DFT results

| compound | space group | system | method | remark | result |
|---|---|---|---|---|---|
| Zn3SSeTe | Imm2 | +3% uniaxial strain along [010], other dimensions held | Stillinger-Weber (force field) | - | total energy per atom referenced to zero strain 9.296 meV per atom; applied uniaxial stress (σ > 0 for tension) 3.959 GPa |
| SnHfMoS₆ | No. 156 | at 4 GPa | OFR2 | - | D(E) averaged from about 0.2 eV below to about 0.2 eV above EF 0.199 states/eV per atom |
| VMn2GaO6 | R3 | -0.8% biaxial strain in the (0001) plane | MACE-MPA-0 (machine-learned potential) | - | total energy per atom referenced to zero strain 1.296 meV per atom; mean in-plane stress (negative in compression) -2.427 GPa |
| Zn₃P₂O₈ | No. 2 | - | HSE06 | - | longest P–neighbour distance in the first coordination sphere 1.551 angstrom |
| SrCdSSe | No. 160 | - | SCAN+rVV10 | - | hole effective mass (harmonic mean over directions) 0.557 m_0 |
| In₃Al₃P₄As₂ | No. 156 | +3% biaxial strain in the (0001) plane | AM05 | - | hole effective mass (harmonic mean over directions) 0.212 m_0 |
| Y₃TaO₇ | No. 63 | -1% biaxial strain in the (010) plane | HSE06 | - | theoretical Eg (direct) 5.114 eV |
| C8H6O4 | P-1 | - | r²SCAN+D3(BJ) | doubtful: two programs disagree under rVV10 | length of lattice vector a 6.669 angstrom |
| CuBiTe₃ | No. 36 | - | HSE06 | - | mean atomic volume 32.4 Å³/atom |
| SrTi₃O₇ | No. 11 | - | MACE-MPA-0 (machine-learned potential) | - | mean atomic volume 12.7 Å³/atom |
| Zr2Al3 | Fdd2 | -1% biaxial strain in the (001) plane | LDA | - | D(E) averaged from about 0.2 eV below to about 0.2 eV above EF 0.581 states/eV per atom |
| Co₅Fe₃ | No. 65 | - | LDA | - | lowest zone-centre optic mode frequency (negative when imaginary) 96.83 cm^-1 |
| ordered HgSn₀.₅Ge₀.₅Sb₁.₅P₀.₅ | No. 1 | at 4 GPa | SCAN+rVV10 | - | D(E) averaged from about 0.2 eV below to about 0.2 eV above EF 0.032 states/eV per atom |
| ScAlSi₂ | No. 164 | - | PBEsol | - | D(E) averaged from about 0.2 eV below to about 0.2 eV above EF 0.271 states/eV per atom |
| Hf3ScBi2As2 | P3m1 | - | HSE06 | - | mean atomic volume 22.5 Å³/atom |
| Sr₂CaB₂Se₆ | No. 12 | on the lattice of Ba2CaB2Se6 | HSE06 | - | theoretical E_gap 2.34 eV |
| Zr₂WSi₂ | No. 127 | - | r²SCAN | - | formation energy per atom -0.78 eV per atom |
| Pb₂GeTe₄ | No. 11 | - | PET-OMat-S (machine-learned potential) | - | formation energy per atom -0.18 eV per atom |
| I | I4/mmm | - | HSE06+D3(BJ) | - | D(E) averaged from about 0.2 eV below to about 0.2 eV above EF 0.370 states/eV per atom |
| C₁₈H₁₂ClN₃O₃ | No. 2 | - | DSH | - | theoretical Eg (direct) 4.136 eV |
| Zn₃Lu₄Ga | No. 123 | on the lattice of Mg3Lu4Ga | PBEsol | - | 589 nm reflectivity 62.37 %; 589 nm refractive index 2.679; extinction coefficient at 589 nm 3.865; 193 nm refractive index 0.956; extinction coefficient at 193 nm 1.951 |
| C₁₀H₇I₂NO₃S | No. 2 | - | r²SCAN | - | hole effective mass (harmonic mean over directions) 4.911 m_0 |
| Co₂PdFe₂ | No. 12 | - | PET-OMat-S (machine-learned potential) | - | lowest zone-centre optic mode frequency (negative when imaginary) 142.4 cm^-1 |
| LaGd₅IrSe₂ | No. 38 | - | MACE-MPA-0 (machine-learned potential) | - | mean atomic volume 26.4 Å³/atom |